Simulation summary

UNiPt<sub>4</sub> (space group F-43m)
functional: r2SCAN-L
density of states within about 0.4 eV of the Fermi energy: 1.678 states/eV per atom

Fe<sub>3</sub>Al<sub>2</sub>Si<sub>3</sub> (space group P-1), Sn substitutional on Si (Sn<sub>Si</sub>) (11-fold site), 4.17% Sn
functional: hybrid DFT (HSE06)
lattice parameter a: 4.554 Å
unit cell dimension b: 6.267 Å
length of lattice vector c: 7.398 Å
average distance from the dopant site to its 11 nearest neighbors: 2.604 Å
relative change in volume per atom: 1.450 %

Cu<sub>2</sub>PtC<sub>6</sub>N<sub>8</sub>H<sub>6</sub> (space group P-3m1), neutral C-on-Cu antisite (C<sub>Cu</sub>), 69-atom cell
functional: vdW-DF-C09
net spin magnetic moment per cell: 1 μB
maximum spin magnetic moment on a single atom: 0.809 μB

BeCd<sub>2</sub>SeTe<sub>2</sub> (space group Imm2), (010)-oriented surface, 8.5 Å film
functional: DFT (r2SCAN)
electron affinity: 3.61 eV

YSc<sub>3</sub>Te<sub>8</sub> (space group C2)
functional: PET-MAD-S 1.6 (machine-learned potential)
ΔH<sub>f</sub>: -1.19 eV per atom

SrAl<sub>2</sub>P<sub>2</sub> (space group P6<sub>3</sub>/mmc), neutral Al self-interstitial (Al<sub>i</sub>), 40-atom cell, from the pure elements
functional: DFT (LDA)
remark: doubtful: it includes the strain energy of another functional's geometry
formation energy: 1.32 eV

Y3Rh2 (space group R-3), neutral H interstitial, 30-atom cell, from the pure elements
functional: SevenNet-l3i5 (machine-learned potential)
formation energy: -0.73 eV

UNCl (space group P4/nmm), (100)-oriented surface, 3.8 Å film
functional: DFT-PBEsol
E<sub>surf</sub>: 0.68 J/m2

Ti2IrRh5 (space group I4/mmm)
functional: PET-MAD-S 1.6 (machine-learned potential)
volume per atom: 14.1 Å³/atom

Na<sub>2</sub>Li<sub>2</sub>PbSb<sub>2</sub> (space group R-3m)
functional: DFT-PBEsol
calculated bandgap energy: 0.66 eV

Mo3B2 (space group P4/mbm), Rh substituting for Mo (6-fold site), 1 in 18
functional: r2SCAN+SOC
density of states within about 0.4 eV of the Fermi energy: 0.481 states/eV per atom

ScPS<sub>4</sub> (space group P-1), freestanding sheet, 2 layers
functional: rVV10
electron affinity: 4.82 eV

ZrTiPd (space group P4/nmm), W substitutional on Zr (W<sub>Zr</sub>), 1 in 8
functional: TASK
density of states within about 0.4 eV of the Fermi energy: 0.691 states/eV per atom

monoclinic CaGe<sub>2</sub>O<sub>5</sub>, Sr substitutional on Ca (Sr<sub>Ca</sub>), 1 in 4
functional: DFT (r2SCAN)
lattice parameter a: 6.592 Å
unit cell dimension b: 8.839 Å
length of lattice vector c: 6.898 Å
average distance from the dopant site to its 7 nearest neighbors: 2.513 Å
relative change in volume per atom: 1.358 %

MoCoGa (space group I4mm), neutral Co vacancy, 27-atom cell
functional: DFT (r2SCAN)
remark: doubtful
density of states within about 0.4 eV of the Fermi energy: 0.514 states/eV per atom
DOS spin polarization near E<sub>F</sub>: 8.55 %
net spin magnetic moment per cell: 2.179 μB
maximum spin magnetic moment on a single atom: 1.285 μB

Pt<sub>2</sub>Sn<sub>3</sub> (space group R-3c), (10-11)-oriented surface, 5.6 Å film
functional: DFT (r2SCAN)
density of states within about 0.2 eV of the Fermi energy: 0.437 states/eV per atom

Ni<sub>5</sub>SiSe<sub>2</sub>, neutral Ni-on-Se antisite (Ni<sub>Se</sub>) in a sheet, 32-atom cell
functional: optB86b-vdW
remark: doubtful: the moment doesn't fit the electron count, so bands are partly filled on this k-mesh
net spin magnetic moment per cell: 0.915 μB
maximum spin magnetic moment on a single atom: 0.632 μB

MgY<sub>3</sub>Pd<sub>4</sub> (space group P4/mmm), neutral B in an interstitial position (B<sub>i</sub>), 32-atom cell
functional: DFT (r2SCAN)
maximum host-atom displacement: 0.295 Å

W<sub>2</sub>MoCrN<sub>4</sub> (space group P-6m2), (11-20)-oriented surface, 4.2 Å film
functional: WC
remark: doubtful: it includes the strain energy of another functional's geometry
E<sub>surf</sub>: 2.73 J/m2

C15 Laves phase TaV<sub>2</sub>, Sb substitutional on Ta (Sb<sub>Ta</sub>), 1 in 8
functional: r2SCAN+SOC
substitution energy: 0.34 eV

TaMoN (space group P4/nmm), Cd substitutional on Mo (Cd<sub>Mo</sub>), 1 in 8
functional: DFT (r2SCAN)
density of states within about 0.4 eV of the Fermi energy: 0.347 states/eV per atom

NaH<sub>2</sub>I (space group P2<sub>1</sub>/m), freestanding sheet, 2 layers
functional: DFT (LDA)
electron affinity: 1.50 eV

Hf2Ti2VSe10 (space group C2/m), sheet, 1 layer
functional: HSEsol
remark: doubtful: this k-mesh is coarse for a metal
E<sub>vac</sub> − E<sub>F</sub>: 6.02 eV

Hf<sub>2</sub>Nb<sub>3</sub>C<sub>5</sub> (space group C2/m)
functional: DFT (r2SCAN)
density of states within about 0.4 eV of the Fermi energy: 0.280 states/eV per atom